Calculated properties

* Ge(100)-p(2×2) (clean, buckled dimers), O atom (in C5MoO5; bonded to C; one of 5 alike) of reacted Mo(CO)6 (split into C5MoO5 (on Ge) and CO (on Ge)), adsorbed at an areal density of 0.78/nm²: r2SCAN ΔSCF on r2SCAN+rVV10 geometries (remark: not checked against measurements; other products may be lower; less sure, as electrons probably drifted into a level that the hole pulls down) core-level O 1s binding-energy shift (relative to O bonded to C in gaseous hexacarbonylmolybdenum) -1.96 eV, final-state (screening) part of the O 1s shift (relative to O bonded to C in gaseous hexacarbonylmolybdenum) -1.79 eV
* a-InGaO (In:Ga = 1:5), O atom (neighbours Ga at 1.85 Å (which has 4 O), Ga at 1.85 Å (4 O), In at 2.13 Å (4 O); 2.86 Å from the defect) at an O vacancy (charge +1; the missing O was bonded to 1 In and 2 Ga; nearest metals Ga at 1.8 Å, In at 2.0 Å, Ga at 2.5 Å, Ga at 3.4 Å and Ga at 3.5 Å): r²SCAN (remark: a learned potential made the glass) s-channel spin population in the atom's projector augmented-wave sphere 0.009 electrons, atomic p spin population (PAW sphere) 0.055 electrons
* β-Si3N4(0001) with 6.0 surface NH2 and 6.0 surface NH species per square nanometre, reaction N-H* + SiH(NMe2)3 → N-Si(NMe2)3* + H2 (first ligand exchange), 1.50 nm² slab cell: ωB97M-V//r2SCAN+rVV10 with a CCSD(T) cluster correction (remark: not checked against measurements) adsorption energy of the reactant before it reacts (negative values mean binding) -0.69 eV, ΔE_rxn from the separated reactants to the separated products -0.81 eV, reaction energy ΔE, separated reactants → adsorbed products (before desorption) -0.28 eV
* WOF3 on W(110): detailed balance with unit sticking on optB88-vdW//rev-vdW-DF2 (remark: the same calculation in rev-vdW-DF2 missed its lab check on binding energies) lg(k_des/s⁻¹) at T = 200 °C -29.0, lg(k_des/s⁻¹) at T = 300 °C -20.6, lg(k_des/s⁻¹) at T = 400 °C -14.8
* gas-phase dissociative ionization e⁻ + Si(allyl)Cl3 → Si(allyl)Cl2⁺ + Cl + 2 e⁻: ωB97M-V//ωB97X-D3(BJ) (remark: not checked against measurements) reaction threshold energy from thermochemistry at 0 K 11.72 eV
* substitutional nitrogen impurity (N_O) in amorphous InGaZnO4, site: O, original neighbors: Zn 1.92 Å, Zn 1.95 Å, In 2.09 Å, Zn 2.22 Å, Fermi level: CBM, reference states: ½N2 and ½O2: HISS (remark: a learned potential made the glass; not checked against measurements, and a related check on crystals missed; one site in one model) energy of formation for charge state +1 6.26 eV, energy of formation for charge state -1 3.97 eV
* HfO2/SiO2 gate stack on Si0.75Ge0.25(001) biaxially strained to Si, Si atom (bonded to 1 H at 1.48 Å, 1 O at 1.66 Å, 1 Si at 2.32 Å and 1 Ge at 2.34 Å; 0.6 Å into the Si0.75Ge0.25 from the Si0.75Ge0.25/SiO2 interface at the channel's upper face) in a stack: HSE (remark: one small model of the interface; the alloy is an ordered stand-in) ground-state intrinsic atomic orbital (IAO) charge on the silicon atom 0.69 e
* gaseous Al(OMe)2, name: dimethoxoaluminium: binary-encounter-Bethe (BEB) theory on Hartree-Fock orbitals with an ωB97M-V threshold (remark: not checked against measurements) total ionization cross section at an incident electron energy of 50 eV 10.5 Å², total ionization cross section at an incident electron energy of 70 eV 11.3 Å², total ionization cross section at an incident electron energy of 100 eV 11.1 Å², total ionization cross section at an incident electron energy of 200 eV 9.01 Å², total ionization cross section at an incident electron energy of 500 eV 5.38 Å², total ionization cross section at an incident electron energy of 1000 eV 3.29 Å²
* wurtzite AlN with In on 16.7% of the cation sites, (0001) film at -1% biaxial strain, one quasi-random Al40In8N48 cell, uniform polarization reversal through the layered hexagonal structure: LDA (remark: the same calculation in r2SCAN+rVV10 missed its lab check; real films switch at far lower fields) intrinsic coercive field for forward switching, from the steepest slope of the energy path 44.8 MV/cm, theoretical intrinsic coercivity from the steepest slope of the polarization-reversal path, backward 44.6 MV/cm
* clean (0001) surface of ruthenium, tricarbonyl(trimethylenemethane)ruthenium adsorbed on a full inhibitor layer of N,N-dimethylaniline (bound by PhNMe2 → C8H10N* + ½ H2; 1.9 per nm²), lateral cell area: 1.57 nm²: r2SCAN+rVV10 (remark: not checked against measurements) molecular ΔE_ads (negative for binding) -0.61 eV
* reaction Hf(N(CH3)2)2(NH2)* → Hf(HN(CH3)2)(N(CH3)2)(NH)* on Hf/N-terminated HfN(100): harmonic transition-state theory on RPBE//rev-vdW-DF2 (remark: the program warned about an electronic state) lg(k_fwd/s⁻¹) at 200 °C 9.2, lg(k_fwd/s⁻¹) at 300 °C 10.1, lg(k_fwd/s⁻¹) at 400 °C 10.8, log₁₀ of the backward rate constant kb (s⁻¹) at 300 °C 8.4
* Rh in Fm-3m, free-standing 0.88 nm thick (111) film, 4 atomic layers, 300 K, current along [1-21]: RPBE on rescaled r2SCAN geometries (remark: not checked against measurements) G_ball/W 20.5 G₀/nm, ballistic conductance per unit area 1.79 ×10¹⁵ S/m², ballistic conductance per area normalized to the bulk value 0.793, conductivity relative to bulk at the same constant relaxation time 0.702
* 5-layer stack of MoS2 in AbA CaC AbA BcB CaC stacking, site order: bottom to top, uppercase = anion: optB86b-vdW (remark: not checked against measurements) lattice constant a (taken from the isolated layer and kept fixed) 3.161 angstrom, interlayer E_bind (per interface) 25.23 meV Å⁻², change in electrostatic potential from the bottom vacuum to the top vacuum -119.3 mV, P_2D (out of plane, positive upward) -1.056 pC/m
* B_Si in CoSi2(110) (Co/Si-terminated, site depth 1.9 Å): rev-vdW-DF2 (remark: this method missed its lab check on pure metals) substitutional incorporation energy (B source: gaseous BH3 minus 3/2 H2, Si sink: crystalline Si) 0.04 eV, E_segr from a like site at 3.8 Å depth to this site (negative if exothermic) -0.28 eV
* wurtzite AlN in P63mc, Ge on Al's site next to interstitial H, charge 0, atom: N with 3 Al at 1.87 to 1.95 Å and 1 Ge at 1.90 Å, 1.9 Å from the defect: r2SCAN ΔSCF (remark: such values missed their lab check) ΔBE(N 1s) vs. defect-free bulk 0.20 eV, initial-state contribution to the N 1s core-level shift relative to the perfect crystal 0.42 eV, final-state term of the N 1s CLS (referenced to the defect-free bulk) -0.22 eV
* hydroxylated (0001) surface of hexagonal La2O3 with 10.0 OH groups per nm², surface O atom (bonded to H and 2 La; accepting an H bond from O; level with the surface's top heavy atom): r2SCAN ΔSCF on r2SCAN+rVV10 geometries (remark: its lab check passed, but had no case like this; one of several forms of this termination; the surface is metastable, as it has a lower form; the substrate's O line converged slowly; a little less sure, as it converged slowly) oxygen 1s core-electron binding energy shift (ΔCEBE) from the same level in the substrate 2.09 eV, screening component of the substrate-referenced oxygen 1s binding-energy shift 1.37 eV
* the reaction PF3* → PF2* + F* on Ni/Si-terminated NiSi(111): RPBE//rev-vdW-DF2 intrinsic activation energy of the surface step, from the adsorbed reactant 0.76 eV, TS energy vs. gas-phase reactant 0.46 eV
* SiMe3(OEt) adsorbed on amorphous SiO2 with 2.1 OSiMe3 and 2.1 OH per nm², adsorbed without dissociation, 0.69/nm²: HSE06-D3//r2SCAN+rVV10 (remark: not checked against measurements; one small patch, and a learned potential made the glass; the surface is metastable, as it has a lower form) ΔE_ads (negative means binding) -1.12 eV
* cubic AlAs in No. 216, Zr on Al's site at the antiphase boundary on (110), laterally displaced from the ideal structure, net charge +1 e (e > 0): HSE06 on r2SCAN geometries (remark: not checked against measurements) segregation energy at the site closest to the fault plane (negative = bound) 0.356 eV, ΔE_seg (most favorable site near the fault, negative = segregation favored) -0.109 eV
* a-InZnO (In:Zn = 1:3), In atom (bonded to 6 O; 3.74 Å from the defect) at interstitial H (charge -1; as H on metal; nearest metals Zn at 1.6 Å, Zn at 1.7 Å, In at 2.7 Å, Zn at 2.7 Å and In at 2.8 Å): LAK on r2SCAN geometries (remark: such values missed their lab check, which had only other elements; a learned potential made the glass; usually not the lowest form at this charge; the sign means little, as η is near 1) ¹¹⁵In quadrupolar coupling constant C_Q 189 MHz
* dissociative ionization of gas-phase TaOBr2 by electron impact to give TaBr2⁺ + O + 2e⁻: r2SCAN-D4//ωB97X-D3(BJ) (remark: not checked against measurements) reaction threshold energy from thermochemistry at 0 K 15.77 eV
* cubic SrTiO3 in Pm-3m, H on O's site, with the pure elements as reservoirs: r2SCAN with HSE06 band edges (remark: not checked against measurements) midgap formation energy 2.79 eV, lowest-formation-energy charge state at midgap 1 e
* the gas-phase reaction Sn(CF3)Cl3 → Sn(CF3)Cl2 + Cl: a collision-limit estimate on ωB97M(2)//PBE0-D3(BJ) (remark: not checked against measurements) log₁₀ of the upper-bound high-pressure-limit rate coefficient in s⁻¹ at 200 °C -22.0, log₁₀ of the upper-bound high-pressure-limit rate coefficient in s⁻¹ at 300 °C -15.1, log₁₀ of the upper-bound high-pressure-limit rate coefficient in s⁻¹ at 400 °C -10.2
* O vacancy near the interface of amorphous Al2O3 on bixbyite In2O3(001), 1.2 Å into the amorphous Al2O3 from interface 1, total charge +2, reaction: H in the O vacancy + H on a nearby anion → the vacancy + H2: HSE (remark: one path at one site in one model; the reactants have a lower arrangement; not checked against measurements) forward energy barrier 0.76 eV, energy of the final state relative to the initial state 0.33 eV
* a free-standing (0001) film of 4 cation layers cut from layered hexagonal (P63/mmc) ZnO, indexed on a 3.4 × 3.4 × 4.4 Å cell, bare: r2SCAN+rVV10 (remark: not checked against measurements) surface energy σ (mean of both faces) 0.74 J/m², ΔE vs. bulk WZ (P63mc) 339.1 meV per cation, energy of the crystal that it was cut from relative to the bulk wurtzite (P63mc) phase 106.9 meV per cation, absolute electrostatic potential energy difference between the vacuum regions on either side of the slab 0.00 eV
* O vacancy with added S near the amorphous Al2O3/amorphous InGaZnO4 interface, 1.5 Å into the a-InGaZnO4 from interface 1: HSE (remark: one site in one model) net spin magnetic moment in charge state +1 1 Bohr magnetons, minimum bond length at the S atom (S–Ga bond), charge state +1 2.255 angstrom, net atomic charge on the S atom from IAO population analysis, charge state +1 -0.17 e, largest atomic Hirshfeld spin population, on O, charge state +1 0.44 Bohr magnetons
* cleavage of the Si–C bond in Si(CH2SiH3)F2-CH2SiH3 (model cluster for SiC or SiCO) by aqueous F⁻, 3 additional explicit H₂O, etchant at 1 mol L⁻¹, associative reaction path: ωB97M-V/SMD//B3LYP-D4 (remark: this method missed its lab check; the change with temperature is unreliable; B3LYP-D4 and ωB97M-V disagree, so the saddle may be misplaced) Δ‡G at 80 °C (greatest increase from the reactants or any preceding local minimum) 171.2 kJ mol⁻¹, log10 of the Eyring rate constant per bond (s⁻¹) at 80 °C and 1 M etchant -12.5
* surface reaction AlH(CH3)Br_ads → Al(CH3)Br_ads + H_ads on Al3Sc(111), Al/Sc termination: harmonic transition-state theory on optB88-vdW//rev-vdW-DF2 (remark: the same calculation in rev-vdW-DF2 missed its lab check on barriers) lg(k_fwd/s⁻¹) at 200 °C 12.9, lg(k_fwd/s⁻¹) at 300 °C 12.9, lg(k_fwd/s⁻¹) at 400 °C 13.0, log₁₀(k_−1/s⁻¹), reverse step, per site with θ = 1 for each reacting adsorbate, T = 300 °C 9.7, log10 of the reaction probability per gas-surface collision at 300 °C 0.0
* gas-phase reaction Cu(nacnac)(py) → Cu(nacnac) + pyridine, nacnac: N,N'-dimethyl-2,4-pentanediiminato, py: pyridine: a collision-limit estimate on PBE0-D3(BJ) (remark: not checked against measurements) log₁₀ of the upper-bound high-pressure-limit rate coefficient in s⁻¹ at 200 °C 8.0, log₁₀ of the upper-bound high-pressure-limit rate coefficient in s⁻¹ at 300 °C 9.8, log₁₀ of the upper-bound high-pressure-limit rate coefficient in s⁻¹ at 400 °C 11.1
* clean Si(001)-2×1, band of the antisymmetric deformation of GeH3 bonded to Ge (2 modes per cell) at the reacting site after the step GeH4(g) → GeH3* + H* (at neighbouring atoms of two dimers in one row (bare Ge and bare Ge)), 2.4 nm² cell: GGA-PBEsol (remark: not checked against measurements; the product may have lower forms) surface-normal component of the infrared intensity per cell 0.1 km/mol
* pre-reaction complex of the gas-phase oxidative addition PtCl2(CO) + SiH2Cl2 → PtH(SiHCl2)Cl2(CO), spin multiplicity 1: ωB97X-D3(BJ) length of the Si–H bond that is cleaved in the reaction 1.46 angstrom, bond order (Mayer) of the Si–H bond broken on going from reactants to products 0.95, Pt-Si bond distance (bond that forms during the reaction) 3.62 angstrom, Mayer bond index of the Pt-Si bond that the reaction creates 0.00, Pt-H bond distance (bond that forms during the reaction) 3.93 angstrom, Mayer bond index of the Pt-H bond that the reaction creates 0.00
* ZB ZnS(110) at a coverage of 1 H2S per top-layer Zn (2/3 as H2S*, 1/3 as SH* + H*), band of the S-H stretch of SH2 bonded to Zn (the 3rd highest in wavenumber of 6 such; one mode per cell), lateral cell size 1.2 nm²: GGA-PBEsol average interatomic distance in the bonds that stretch 1.397 angstrom